DFT results

Q: What does hybrid DFT (HSE06) give for F incorporated on the O sublattice next to Zr incorporated on the Y sublattice in cubic yttrium(III) oxide (charge -1, spin 1/2, on the Y site with 6 O at a mean 2.28 Å, about C1 symmetry, nucleus: Y with 5 O at 2.22 to 2.35 Å and 1 F at 2.31 Å, with the most spin) (remark: hardly checked against measurements for such a metal; the orbital term is left out, and may be large; the isotropic part lacks core polarization)?
A: The yttrium-89 principal hyperfine coupling closest to zero is -49.9 MHz, the ⁸⁹Y HFC principal value (middle in magnitude) is -50.4 MHz and the ⁸⁹Y principal hyperfine coupling constant (largest in magnitude) is -58.9 MHz.